Calculated properties

According to WC, Ti6C3N2 (C2/m) has a DOS near E_F (about ±0.4 eV) of 0.359 states/eV per atom.
At the vdW-DF2 level, Ag3Rh3Ir6Al4 (Cm) (on the lattice of Ag3Rh3Co6Al4) shows a DOS near E_F (about ±0.4 eV) of 0.761 states/eV per atom.
According to DFT-LDA, monoclinic LiCoFeO3 (C2) has a DOS near E_F (about ±0.4 eV) of 0.762 states/eV per atom, a spin polarization near the Fermi level of -16.78 % and a largest atomic spin magnetic moment of 3.570 Bohr magnetons.
At the vdW-DF2 level, Ba3CaSn2O9 (P-3m1) (-1% biaxial strain in the (10-10) plane) shows a DOS near E_F (about ±0.4 eV) of 0.903 states/eV per atom, an E_strained − E_unstrained of 1.900 meV/atom and a direction-averaged in-plane stress σ_ip (positive for tension) of -1.713 GPa.
At the r2SCAN meta-GGA level, Zr4NiGa (P4/mcc) shows a DOS near E_F (about ±0.4 eV) of 1.155 states/eV per atom.
According to DFT (PBEsol), orthorhombic Ti2TaAlIr4Co8 (Fmm2) has a DOS near E_F (about ±0.4 eV) of 1.143 states/eV per atom, a spin polarization near the Fermi level of -14.62 % and a largest atomic spin magnetic moment of 0.596 Bohr magnetons.
According to rVV10, rhombohedral Ge3Bi2Te6 (R3m) (under uniaxial strain of -0.75% in the [11-20] direction) has a DOS near E_F (about ±0.4 eV) of 0.245 states/eV per atom, an E_strained − E_unstrained of 0.224 meV/atom and a tension-positive uniaxial stress of -0.296 GPa.
According to DFT (PBEsol), tetragonal ZrMn2Pd9 (P4/mmm) has a DOS near E_F (about ±0.4 eV) of 0.743 states/eV per atom, a spin polarization near the Fermi level of 11.21 % and a largest atomic spin magnetic moment of 3.816 Bohr magnetons.
At the optB88-vdW level, ZrNbSe3Te (Pm) (+3% biaxial strain in the (001) plane) shows a DOS near E_F (about ±0.4 eV) of 0.598 states/eV per atom.
At the HSE06 hybrid DFT level, orthorhombic Pd7AgCuSn3 (Imm2) (cell parameters taken from Ni7AgCuSn3) shows a DOS near E_F (about ±0.4 eV) of 0.258 states/eV per atom.
At the r2SCAN meta-GGA level, tetragonal Ti8InC4 (I4/m) shows a DOS near E_F (about ±0.4 eV) of 0.551 states/eV per atom.
According to DFT (PBEsol), hexagonal TaTiPtAl3 (P63mc) has a DOS near E_F (about ±0.4 eV) of 0.695 states/eV per atom.